Simulation summary

With PBEsol, we obtain for Li2AgAsI6 (R-3, No. 148) (pressure: 2 GPa) a V/N of 28.1 Å^3/atom.